First-principles data

Within r2SCAN+rVV10//rev-vdW-DF2, the surface reaction Al(CH₃)₃(ads) → Al(CH₃)₂(ads) + CH₃(ads) on Al/Co-terminated CoAl(110) with preadsorbed Co at a coverage of 17.6 nm⁻² (supercell area of 0.91 nm²) (remark: the same calculation in rev-vdW-DF2 missed its lab check on clean surfaces' barriers; the energy of spin polarization is rev-vdW-DF2's; no saddle, as the path falls straight to the products; the slab's lower magnetic state isn't used; a reactant or product has no intact minimum; DFT didn't follow the whole path; further bonds break past the saddle) is found to have a highest energy on the proposed pathway, relative to the vapour-phase reactant of -1.88 eV.
Within RPBE//rev-vdW-DF2, Si₂H₆* → SiH₃SiH₂* + H* over Si-terminated NbSi₂(101̄2) in the presence of 7.8 CH₃O per nm² (supercell area of 1.53 nm²) (remark: the surface itself rearranges; the barrier may be far too high, as the top wasn't joined to the reactant; no saddle, as the path falls straight to the products) is found to have a highest energy on the proposed pathway, relative to the vapour-phase reactant of 2.21 eV.
the reaction AlCl3* → AlCl2* + Cl* on Al-terminated γ-TiAl(110) precovered with 8.8 CH3 per nm² (1.37 nm² cell) was studied in rev-vdW-DF2 (remark: this method missed its lab check on clean surfaces' barriers; the layer has a lower arrangement that the search missed; the surface itself rearranges; counts from the reactant's rearranged layer; the search may have missed a lower arrangement of the layer; may include a further rebuilding of the surface; the layer is metastable; any barrier to entering the layer is left out; no saddle, and the path may rise further), where its highest energy on the proposed pathway, relative to the vapour-phase reactant equals -0.92 eV.
the reaction MoCp2Cl2* → MoCpCl2* + (Cp)* on Mo(110) precovered with 9.1 CO per nm² (supercell area of 1.75 nm²) was studied in RPBE//rev-vdW-DF2 (remark: the barrier may be far too high, as the path may not begin at the reactant's lowest pose; any barrier to entering the layer is left out; no saddle, and the path may rise further), where its highest energy on the proposed pathway, relative to the vapour-phase reactant equals 1.37 eV.
Within r2SCAN+rVV10//rev-vdW-DF2, RhH(CO)₄(ads) → RhH(CO)₃(ads) + CO(ads) on O-covered Rh(111), initial O coverage 7.9 atoms nm⁻² (supercell area of 1.01 nm²) (remark: the same calculation in rev-vdW-DF2 missed its lab check on clean surfaces' barriers; the layer rearranges into a higher form than its reference, and a lower one may exist; the search may have missed a lower arrangement of the layer; no saddle, and the path may rise further; the slab's lower magnetic state isn't used) is found to have a highest energy on the proposed pathway, relative to the vapour-phase reactant of -2.03 eV.
Within rev-vdW-DF2, the Ni(CO)₄* → Ni(CO)₃* + CO* step on a mixed Al/Ni-terminated NiAl(110) slab carrying 2.1 co-adsorbed CH₃CH(CH₂)CH₃ per nm² (supercell area of 0.94 nm²) (remark: this method missed its lab check on clean surfaces' barriers; no saddle, as the path falls straight to the products; the top lies below the separated reactants or products) is found to have a highest energy on the proposed pathway, relative to the vapour-phase reactant of -1.61 eV.
Within r2SCAN+rVV10//rev-vdW-DF2, H loss from SiH₃CH₃* to give SiH₂CH₃* and H* on the Si-terminated (112) facet of tetragonal-phase WSi₂ already carrying 18.5 W adatoms per nm² (supercell area of 1.24 nm²) (remark: the same calculation in rev-vdW-DF2 missed its lab check on clean surfaces' barriers; the barrier may be far too high, as the path may not begin at the reactant's lowest pose; the layer is metastable; the barrier may be far too high, as the top wasn't joined to the reactant; no saddle, as the path falls straight to the products) is found to have a highest energy on the proposed pathway, relative to the vapour-phase reactant of -2.63 eV.
the reaction CoCp(CO)2* → CoCp(CO)* + CO* on Co/Si-terminated CoSi(100) precovered with 2.6 N(CH3)2 per nm² (supercell area of 1.56 nm²) was studied in optB88-vdW//rev-vdW-DF2 (remark: the same calculation in rev-vdW-DF2 missed its lab check on clean surfaces' barriers; no saddle, as the path falls straight to the products), where its highest energy on the proposed pathway, relative to the vapour-phase reactant equals -1.62 eV.
Within RPBE//rev-vdW-DF2, Si₂H₆* → SiH₃SiH₂* + H* over Si-terminated TaSi₂(101̄2) in the presence of 7.9 CH₃O per nm² (supercell area of 1.53 nm²) (remark: the layer has a lower arrangement that the search missed; the surface itself rearranges; counts from the reactant's rearranged layer; the top may be too high, as its layer is in a higher form than the reactant's; the search may have missed a lower arrangement of the layer; may include a further rebuilding of the surface; the barrier may be far too high, as the top wasn't joined to the reactant; any barrier to entering the layer is left out; no saddle, as the path falls straight to the products) is found to have a highest energy on the proposed pathway, relative to the vapour-phase reactant of 1.32 eV.
the loss of one O atom from adsorbed O₃ to the Ir(211) surface, leaving O₂* and O*, at an oxygen precoverage of 9.1 atoms per nm² (supercell area of 1.09 nm²) was studied in r2SCAN+rVV10//rev-vdW-DF2 (remark: the same calculation in rev-vdW-DF2 missed its lab check on clean surfaces' barriers; the layer has a lower arrangement that the search missed; the layer rearranges into a higher form than its reference, and a lower one may exist; the search may have missed a lower arrangement of the layer; any barrier to entering the layer is left out; no saddle, as the path falls straight to the products), where its highest energy on the proposed pathway, relative to the vapour-phase reactant equals -1.41 eV.
the reaction Al(CH3CH(CH2)CH3)3* → Al(CH3CH(CH2)CH3)2* + CH3CH(CH2)CH3* on Al/Sc-terminated Al3Sc(111) precovered with 15.3 Al per nm² (supercell area of 2.03 nm²) was studied in r2SCAN+rVV10//rev-vdW-DF2 (remark: the same calculation in rev-vdW-DF2 missed its lab check on clean surfaces' barriers; the surface itself rearranges; the layer rearranges into a higher form than its reference, and a lower one may exist; no saddle, as the path falls straight to the products; the top lies below the separated reactants or products), where its highest energy on the proposed pathway, relative to the vapour-phase reactant equals -1.21 eV.
the reaction Si2H6* → 2 SiH3* on Si-terminated CoSi2(111) precovered with 9.9 Cl per nm² (1.12 nm² cell) was studied in optB88-vdW//rev-vdW-DF2 (remark: the same calculation in rev-vdW-DF2 missed its lab check on clean surfaces' barriers; the layer has a lower arrangement that the search missed; the surface itself rearranges; the layer rearranges into a higher form than its reference, and a lower one may exist; may include a further rebuilding of the surface; no saddle, and the path may rise further), where its highest energy on the proposed pathway, relative to the vapour-phase reactant equals 3.83 eV.